Crystal, Space group, Theory, V/N [A^3/atom]
ordered WSe0.75S0.75Te0.5, P1, r2SCAN+D3(BJ), 20.8